Computed values

TASK predicts that substitutional zinc (Zn_Hf) near the interface in an amorphous HfO2-on-In3GaZn2O8 stack, both layers amorphous (z = 5.8 Å into a-HfO2 (z = 0 at interface 2), bonding neighbors: 6 O) (remark: one site in one model; shallow levels aren't counted) has a stable charge with the Fermi level at the VBM of amorphous In3GaZn2O8 of 0.00 e and a stable charge with the Fermi level at the CBM of amorphous In3GaZn2O8 of -2 e.